Calculated properties

We ran DFT (r2SCAN) on the (010) surface of CuGa2AsSe2 (Cmc21) (6.8 Å film) and found that its E_vac − E_VBM is 5.19 eV.

When the (110) surface of Pb3Sn2SeTe4 (I4/mmm) (9.5 Å film) is calculated with DFT (r2SCAN), the E_vac − E_VBM is 4.38 eV.

We ran hybrid DFT (HSE06) on a (100)-oriented film of BiAlO3 (ca. 8 Å thick, in the ordered crystal's own setting, outermost Bi sites occupied by Y) and found that its E_vac − E_VBM is 6.65 eV.

When the Cu2HgSnS4(110) surface (Pmn21, No. 31) (10.1 Å thick) is calculated with hybrid DFT (HSE06), the E_vac − E_VBM is 5.52 eV.

We ran hybrid DFT (HSE06) on the IrBiSe(100) surface (P21/c, No. 14) (12.7 Å thick) (remark: doubtful: this k-mesh is coarse for a metal) and found that its E_vac − E_VBM is 4.66 eV.

We ran MS2 on the (100) surface of AcHO2 (P21) (17.0 Å film) and found that its E_vac − E_VBM is 4.55 eV.

When the chalcopyrite zinc tin nitride(110) surface (I-42d, No. 122) (10.0 Å thick) is calculated with AM05, the E_vac − E_VBM is 5.18 eV.

We ran mBEEF on a sheet of HgBr2 (P-3m1) (2 layers) and found that its E_vac − E_VBM is 7.53 eV.

We ran r2SCAN+D3(BJ)-ATM on the β-NaFeO2-type lithium indium disulfide(100) surface (10.3 Å thick) and found that its E_vac − E_VBM is 6.17 eV.

When the Ca2LaBiO6(11-20) surface (R-3, No. 148) (12.0 Å thick) is calculated with SOGGA, the E_vac − E_VBM is 5.50 eV.

When a freestanding sheet of ruthenium diselenide (C2/m, No. 12) (2-layer) is calculated with HSE06+D3(BJ) (remark: doubtful: this k-mesh is coarse for a metal), the E_vac − E_VBM is 5.46 eV.

We ran HSEsol on the YScN2(110) surface (I41/amd, No. 141) (13.3 Å thick) and found that its E_vac − E_VBM is 3.63 eV.